Computed values

the reaction Si2H6* → SiH3SiH2* + H* on Co/Si-terminated CoSi(100) precovered with 3.4 CO per nm², 1.17 nm² cell by optB88-vdW//rev-vdW-DF2 (remark: the same calculation in rev-vdW-DF2 missed its lab check on clean surfaces' barriers; no saddle was found on the path) -> energy at the proposed path's maximum minus that of the non-interacting adsorbed products 0.44 eV, E_max(proposed path) − E(gas-phase reactant) -2.13 eV
reaction Ru(CO)2* → Ru(CO)* + CO* on Ru/Si-terminated CsCl-type RuSi(110) precovered with 8.2 SiCl per nm², periodic surface cell of 0.97 square nanometres by rev-vdW-DF2 (remark: this method missed its lab check on clean surfaces' barriers; the layer rearranges into a higher form than its reference, and a lower one may exist; the layer rearranges into a lower form than its reference; the layer has a lower arrangement that the search missed; the barrier may be too high, as the path starts above the reactants' lowest state; the surface itself rearranges; the search may have missed a lower arrangement of the layer; the layer is metastable; no saddle was found on the path) -> energy at the proposed path's maximum minus that of the non-interacting adsorbed products 3.50 eV